Calculated properties

| Formula | Symmetry | Case | Method | Remark | Result |
|---|---|---|---|---|---|
| hafnium tungsten molybdenum telluride HfWMo₂Te₈ | C2, no. 5 | - | rVV10 | - | density of states within about 0.4 eV of the Fermi energy 0.573 states/eV per atom; Γ-point frequency of the computational cell's topmost phonon branch 237.0 1/cm |
| Sr$_6$Ag$_3$AlSn$_2$ | C2 | - | GGA-PBEsol | - | density of states within about 0.4 eV of the Fermi energy 0.704 states/eV per atom |
| TaW$_3$Si$_8$ | Pmmm | - | SCAN | - | density of states within about 0.4 eV of the Fermi energy 0.195 states/eV per atom |
| LiZn$_2$GaAl | F222 | - | optPBE-vdW | - | density of states within about 0.4 eV of the Fermi energy 0.384 states/eV per atom |
| ZrSc | Pmma | 1 + 1 superlattice | GGA-PBEsol | - | density of states within about 0.4 eV of the Fermi energy 1.325 states/eV per atom; directionally averaged bare plasma frequency 3.432 eV; directionally averaged resistivity–mean free path product 11.67 10⁻¹⁶ Ω m² |
| LaMn$_2$AlGaC | P4mm | - | SCAN+rVV10 | - | density of states within about 0.4 eV of the Fermi energy 0.415 states/eV per atom; spin polarisation of the electronic states near the Fermi level 25.44 %; largest on-site spin moment 3.028 μ_B |
| Ti$_2$BC | Amm2 | - | GGA-PBEsol | - | density of states within about 0.4 eV of the Fermi energy 0.393 states/eV per atom; Γ-point frequency of the computational cell's topmost phonon branch 701.4 1/cm |
| D022 NbAl$_3$ | - | - | BLYP | - | density of states within about 0.4 eV of the Fermi energy 0.176 states/eV per atom |
| Pd$_5$Zn | C2/m | - | vdW-DF2 | - | density of states within about 0.4 eV of the Fermi energy 1.333 states/eV per atom |
| In5Ga2N3As4 | R3m | - | r²SCAN | - | density of states within about 0.4 eV of the Fermi energy 0.116 states/eV per atom |
| ZrNiSi2 | Pmma | on the lattice of ZrTiSi2 | HSE06 | - | density of states within about 0.4 eV of the Fermi energy 0.281 states/eV per atom |
| Pt3Pd6TlCd2 | C2/m | - | SOGGA | - | density of states within about 0.4 eV of the Fermi energy 0.841 states/eV per atom |
| NaLaVO$_4$ | P4/nmm | - | PBEsol+SOC | not the ground state | density of states within about 0.4 eV of the Fermi energy 0.426 states/eV per atom; largest on-site spin moment 0.750 μ_B; largest magnitude of the atomic orbital moment μ$_L$ 0.043 μ_B |
| Co2Al2PbSi | Imma | on the lattice of Co2Al2SiGe | r²SCAN | - | density of states within about 0.4 eV of the Fermi energy 0.488 states/eV per atom |
| Ga$_6$AlP$_3$Sb$_4$ | R3m | fixed Ga$_6$AlP$_3$As$_4$ cell | r²SCAN | - | density of states within about 0.4 eV of the Fermi energy 0.046 states/eV per atom |
| Nb$_4$Rh$_4$Sn$_3$Sb | P$\bar{4}$3m | - | GGA-PBEsol | doubtful: two programs disagree under PBEsol | density of states within about 0.4 eV of the Fermi energy 0.857 states/eV per atom |
| NiPd3Si8 | Pm-3m | - | MS0 | - | density of states within about 0.4 eV of the Fermi energy 0.303 states/eV per atom |
| TaTiMo$_{10}$ | C2/m | - | HSE03 | - | density of states within about 0.4 eV of the Fermi energy 0.409 states/eV per atom; TiMo$_5$–TaMo$_5$ mixing energy (Cmmm endmembers as reference) -1.864 meV/atom |
| La$_2$Al$_2$Se | C2/m | - | TPSS | - | density of states within about 0.4 eV of the Fermi energy 0.428 states/eV per atom |
| NbCo$_3$Al$_2$ | P4/mmm | - | optB88-vdW | - | density of states within about 0.4 eV of the Fermi energy 0.611 states/eV per atom |
| Ni$_3$In$_2$Sn | R32 | - | HSE06 | - | density of states within about 0.4 eV of the Fermi energy 0.367 states/eV per atom; Γ-point frequency of the computational cell's topmost phonon branch 226.6 1/cm |
| Ba$_3$Hf$_3$Sb$_2$P$_4$ | P$\bar{1}$ | - | optB86b-vdW | - | density of states within about 0.4 eV of the Fermi energy 0.274 states/eV per atom |
| NbO$_2$ | C2/m | - | LDA | - | density of states within about 0.4 eV of the Fermi energy 0.376 states/eV per atom |
| Sn3Si3Ge2 | Cm | - | GGA-PBEsol | - | density of states within about 0.4 eV of the Fermi energy 0.088 states/eV per atom; Γ-point frequency of the computational cell's topmost phonon branch 357.0 1/cm; Si$_3$Ge–Sn$_3$Ge mixing energy (C2/m endmembers as reference) 86.19 meV/atom |